| compound | case | method | remark | percent change in the distance between cation planes 7 and 8 with respect to the bulk (counting from the positively polarized surface) [%] |
|---|---|---|---|---|
| free-standing HfO$_2$ slab (parent phase: polar orthorhombic Pca21, orientation: (011), cation layers: 8) | polar axis [001], HCl-covered surfaces (1 HCl/37 Å² each) | r²SCAN+rVV10 | not checked against measurements; it may have no barrier to the lower form; only metastable | -11.0 |
| free-standing Hf$_{0.5}$Zr$_{0.5}$O$_2$ slab (parent phase: polar orthorhombic Pca21, orientation: (101), cation layers: 8) | polarization along the c axis, alternating Hf/Zr layers, OH⁻ added to the positive side and H⁺ to the negative side, 2 of each per 37 Å² surface cell | r²SCAN+rVV10 | not checked against measurements; it may have no barrier to the lower form; only metastable | -5.3 |
| free-standing ZrO$_2$ slab (parent phase: polar orthorhombic Pca21, orientation: (011), cation layers: 8) | c is the polar axis, NH on O sites at 1 per 38 Å² on each surface, faces assigned from the as-cleaved polarization | r²SCAN+rVV10 | not checked against measurements; the film left that phase as it relaxed, and what it became depends on the search | -34.6 |